{"formula": "Ga2PAs", "sg": "Pmc21", "case": "neutral As vacancy (site 1 of 2), 32-atom cell, from the pure elements", "xc": "r²SCAN", "formation energy [eV]": 3.5}
{"formula": "Hf4Pd2AgAu5", "sg": "I4mm", "xc": "PBEsol", "density of states within about 0.4 eV of the Fermi energy [states/eV per atom]": 0.328, "energy of mixing ΔE_mix (reference states: Hf2PdAu3 and Hf2PdAg3, both in space group P4mm) [meV per atom]": -6.978}
{"formula": "Ir2 Sb1 Y5", "sg": "#69", "xc": "r²SCAN", "lattice parameter along the a axis [Å]": 10.98, "lattice parameter b [Å]": 10.98, "lattice parameter c [Å]": 13.45}
{"formula": "Mo5 Nb1 Ta4(101) surface", "sg": "#123", "case": "thickness t = 9.4 Å", "xc": "optB88-vdW", "density of states within about 0.2 eV of the Fermi energy [states/eV per atom]": 0.897}
{"formula": "Cr1 Rb1 Se2(11-20) surface", "sg": "#160", "case": "thickness t = 7.6 Å", "xc": "PBEsol", "ionization energy [eV]": 3.1}
{"formula": "Ta2VO6", "sg": "P42/mnm", "case": "Sb substituting for Ta, 1 in 8", "xc": "r²SCAN", "remark": "not the ground state; doubtful", "energy of substitution [eV]": 5.6}
{"formula": "Ba4SnP", "sg": "P4/mmm", "xc": "PBEsol", "ΔEf [eV per atom]": -0.7}
{"formula": "Pt3Pd2", "sg": "I4/mmm", "xc": "PBEsol", "lowest q = 0 optical phonon frequency ν_opt (minus sign if imaginary) [1/cm]": 66.03}
{"formula": "Al1 Ga3 P1 Sb3(11-20) surface", "sg": "#156", "case": "thickness t = 4.2 Å", "xc": "PBEsol", "ionization energy [eV]": 5.3}
{"formula": "Ta5Au", "sg": "Cmmm", "xc": "HSE06", "theoretical energy band gap [eV]": 0.0}
{"formula": "δ′-Ti2N", "sg": "I41/amd", "case": "(101) surface, 7.4 Å film", "xc": "HSE06", "density of states within about 0.2 eV of the Fermi energy [states/eV per atom]": 0.481}
{"formula": "Ti6Ir7Al16", "sg": "Fm-3m", "case": "neutral Ir vacancy (site 2 of 2), 29-atom cell", "xc": "r²SCAN", "average displacement of first-nearest-neighbor atoms away from the defect site [Å]": -0.008, "greatest distance moved by any host atom [Å]": 0.130}
{"formula": "Cr1 Mo3 Nb4", "sg": "#123", "xc": "PBEsol", "density of states within about 0.4 eV of the Fermi energy [states/eV per atom]": 0.779}
{"formula": "Ba4MgSn", "sg": "P4/mmm", "xc": "BLYP", "density of states within about 0.4 eV of the Fermi energy [states/eV per atom]": 0.918}
{"formula": "Ca3 Mg4 Y2", "case": "(0001)-cut slab, around 10 Å in thickness, indices relative to the ordered structure's axes, outermost Ca exchanged for Ba", "xc": "SCAN+rVV10", "work function [eV]": 1.9}
{"formula": "Au1 Ir1 Sn4(101) surface", "sg": "#123", "case": "thickness t = 3.8 Å", "xc": "HSE06", "work function [eV]": 4.3}